We ran ωB97M-V//ωB97X-D3(BJ) on the gas-phase ion-pair formation e⁻ + SiH3(NMe2) → SiH3⁻ + NMe2⁺ + e⁻ (remark: not checked against measurements; a ground state's spin is unsure; the ion is taken intact, though it has a lower isomer) and found that its thermochemical onset at 0 K is 11.21 eV. We ran r²SCAN on Co at the (20-21)[1-210] symmetric tilt grain boundary of hcp Ru (lowest-energy site, one solute atom per 0.72 nm²) and found that its shortest Co-Ru distance from the solute is 2.33 angstrom, its Co solute charge from Bader analysis is 0.14 e, its Hirshfeld magnetic moment of the Co solute is 1.49 μB and its Co solute Voronoi volume is 13.4 Å³. We ran r²SCAN on an interstitial N₂ molecule in 5:1:6 amorphous In-Ga-Zn oxide (ratio In:Ga:Zn) (void-adjacent site where it sits as molecular N₂ in charge state 0, one N bonded to Zn at 2.43 Å and the other to no metal, E_F at the CBM, relative to N₂ gas) (remark: a learned potential made the glass; not checked against measurements; without dispersion; one site in one model) and found that its E^f (q = 0) is 0.51 eV. We ran rev-vdW-DF2 on an ordered monolayer of the amine C8H19N (R-NH2 → RNH2*, R = octyl) on clean copper (100) surface (molecular coverage 5.26 nm⁻², 2 per periodic cell) (remark: not checked against measurements) and found that its energy of reaction per attached molecule starting from the unfunctionalised substrate and the gas (negative if downhill) is -1.21 eV, its area-normalized reaction energy with respect to the uncoated substrate and the vapor (negative values favorable) is -6.3 eV/nm² and its φ (uncoated substrate) is 4.81 eV. When a surface O atom (bonded to H and 2 Al; donating an H bond to O; 2.5 Å below the adsorbate-free surface's top heavy atom) beside intact adsorbed GeCl4 on amorphous Al2O3 with 7.2 OH per nm² (coverage 0.90 per nm²) is calculated with HSE06 ΔSCF on r2SCAN+rVV10 geometries (remark: its lab check passed, but had no case like this; one small patch, and a learned potential made the glass; the surface is metastable, as it has a lower form; a bond of the surface opens), the binding energy E_b of the oxygen 1s level with respect to the vacuum level of the surface without adsorbates (calibrated to one measured line) is 537.63 eV and the O 1s CLS relative to the substrate component is 1.63 eV. When a Pca2_1 HfO₂ (101) slab in vacuum (8 cation layers) (polar axis [001], adsorbed species: NH₂⁻ (positive face) and H⁺ (negative face), 1 each per 36 Å²) is calculated with HSE06 on r2SCAN+rVV10 geometries (remark: this method missed its lab check; sensitive to the arrangement of H; the k-mesh can miss a band edge), the ionisation potential from the bulk valence band maximum at the positively polarised face is 7.22 eV and the bulk-referenced ionization potential of the negatively polarized surface is 6.79 eV. We ran rev-vdW-DF2//r2SCAN+rVV10 on the reaction O-[C4H12NSi]* + AlMe2(OiPr) → O-AlMe(OiPr)* + [C4H12NSi]Me (AlMe2(OiPr) = isopropoxodimethylaluminium) at a full inhibitor layer of bis(dimethylamino)dimethylsilane (bound by SiMe2(NMe2)2 + H* → SiC4H12N* + C2H7N; 2.1 per nm²), less one molecule per cell, on amorphous SiO₂ surface bearing 4.1 OH groups per nm² (1.45 nm² supercell) (remark: not checked against measurements; one patch of a glass that a learned potential made; the reference layer relaxed to a lower form; the slab has a lower form) and found that its E_TS − E(separated reactants) is 0.87 eV, its activation barrier from the adsorbed state is 2.27 eV, its reaction energy from the separated reactants to the adsorbed products is -1.17 eV and its overall reaction energy, separated reactants to separated products is -0.68 eV. When a water molecule taken up intact or as two OH groups by an amorphous oxide of indium, gallium and zinc in the atomic ratio 5:1:3 is calculated with r²SCAN (remark: a learned potential made the glass; not checked against measurements, and a related check on crystals missed), the standard deviation over sites beside voids of the energy as two hydroxyls less that as the whole molecule is 0.45 eV.